Computed values

BiTi₄N₂S in P-6m2, Zr substituting for Ti (Zr_Ti) (site 1 of 2), 1 in every 16 substituted | DFT-LDA | density of states within about 0.4 eV of the Fermi level: 0.526 states/eV per atom
AuPd₃La₂As₄ in P-4m2, neutral O at an interstitial site (Oᵢ), supercell of 30 atoms | hybrid DFT (HSE06) | density of states within about 0.4 eV of the Fermi level: 0.259 states/eV per atom
(110) SnPd₈Sb₂ surface in C2/m, 7.8 Å thick film | DFT (PBEsol) | work function: 4.62 eV
Au2SiTe4 in I-42m | PET-OMat-S (machine-learned potential) (remark: without LO-TO splitting) | highest zone-center phonon: 321 cm⁻¹
W₃TaS₄Se₄ in Imm2 | rVV10 | density of states within about 0.4 eV of the Fermi level: 0.310 states/eV per atom
NiMn₅Pd₂Pt₄Fe₄ in P2/m | DFT (PBEsol) (remark: not the ground state) | volume: 13.2 Å³ per atom
GaAu₂Mn in Fm-3m, Cd substituting for Ga (Cd_Ga), 1 in every 8 substituted | WC | density of states within about 0.4 eV of the Fermi level: 0.425 states/eV per atom | spin polarisation near the Fermi level: -21.45 % | net spin moment of the cell: 32.12 μB | largest spin moment on one atom: 3.896 μB
Zr2Ti2BiSb in I4mm | PET-MAD-S 1.6 (machine-learned potential) | lowest optical phonon at the zone centre (negative if imaginary): 66.09 cm⁻¹
Hf2NiP in P21/m, (010) surface, 5.3 Å film | DFT (PBEsol) | mean distance to the nearest neighbour: 2.424 Å | distance between the film's outermost nuclei: 3.731 Å | shortest distance between two atoms: 2.285 Å
4Ha-tantalum(IV) selenide, I substituting for Se (I_Se) (site 1 of 4), 1 in every 24 substituted | r2SCAN+D3(BJ) | substitution energy: 0.23 eV
(10-10) Ni₂CoFe surface in P-3m1, 6.4 Å thick film | DFT (PBEsol) | density of states within about 0.2 eV of the Fermi level: 1.087 states/eV per atom | spin polarisation near the Fermi level: -72.39 % | largest spin moment on one atom: 2.764 μB
In₇PAsSb₅ in P1, neutral In vacancy (V_In) (site 2 of 7), 28-atom supercell, referenced to the pure elements | AM05 (remark: doubtful: it includes the strain energy of another functional's geometry) | formation energy: 2.37 eV